Calculated properties

compound & space group & system & method & remark & result \\
\hline
Cu3Mo2O8(OH)2 & P-1 & - & r2SCAN meta-GGA & - & upper limit of the phonon spectrum 3622 cm-1; frequency of the highest longitudinal optical (LO) mode at the Γ point 3622 cm-1; ⟨ω$_{ph}$⟩ 524 cm-1; Debye temperature θ$_D$ from the average phonon frequency 1005 K; largest frequency gap in the phonon band structure 2629 cm-1; vibrational energy at 0 K 97.4 meV per atom \\
Cu$_2$SnSeS$_2$ & Cmc2$_1$ & holes & r2SCAN+SOC & The undoped crystal's own electrons and holes change the coefficient by 10 μV/K or more up to 10¹⁹ per cm³ at 300 K, up to 10²⁰ at 600 K and up to 10²⁰ at 900 K, and the second set's often at heavier doping and lower temperature too. Those values, of which some even have their sign reversed, hang on the gap, and on giving electrons and holes the same relaxation time. r2SCAN usually makes a gap too narrow. HSE06 gives these bands a gap of 0.60 eV & thermopower S with 1e+18 carriers/cm³ at 300 K -50 μV/K; thermopower S with 1e+19 carriers/cm³ at 300 K 90 μV/K; thermopower S with 1e+20 carriers/cm³ at 300 K 179 μV/K; thermopower S with 1e+21 carriers/cm³ at 300 K 65 μV/K \\
SrCuTeF & P4/nmm & - & r2SCAN meta-GGA & has imaginary modes & static dielectric constant ε$_0$ 12.4 \\
potassium ditungstate & P2$_1$/c & - & r2SCAN meta-GGA & - & mean energy of the longitudinal polar phonons 63 meV \\